| formula | theory | activation barrier from the separately adsorbed reactants [eV] |
|---|---|---|
| surface reaction CH3N(CH2)CH3(ads) + O(ads) → CH3N(CH)CH3(ads) + OH(ads) on Ru(0001) | RPBE//rev-vdW-DF2 | 1.47 |